Calculated properties

We ran ωB97M-V/SMD//B3LYP-D4 on OH⁻ attack on SiH2(SiH3)–Cl (molecular model of silicon after a halogen etch) in water with rupture of the Si–Cl bond (3 more waters included explicitly, 1 mol dm⁻³ etchant, proceeds directly with no adduct) (remark: this method missed its lab check; rough, as its top isn't a saddle) and found that its gas-phase electronic contribution to ΔG‡ at 25 °C is -57.8 kJ/mol, its continuum solvation correction ΔΔG_solv to the free-energy barrier at 25 °C is 36.8 kJ/mol, its ΔZPE‡ at 25 °C is 5.8 kJ/mol, its thermal enthalpy term in the activation free energy at 25 °C is 3.7 kJ/mol and its −TΔ‡S (25 °C) is 40.5 kJ/mol.